Computed values

Q: What does HSEsol give for Al1 Na1 S2 (I4/mcm)?
A: The enthalpy of formation is -1.3 eV/atom.